Simulation summary

At the HSE06 ΔSCF on r2SCAN+rVV10 geometries level, a C atom (bonded to 2 H, N and C) of intact adsorbed BuNH2 on amorphous SiO₂ with a surface fluorine density of 4.1 nm⁻² (coverage 0.69 per nm²) (remark: its lab check passed, but had no case like this; one small patch, and a learned potential made the glass; the surface is metastable, as it has a lower form) shows a BE(C 1s) relative to E_vac of the surface prior to adsorption (single-line experimental calibration) of 292.65 eV.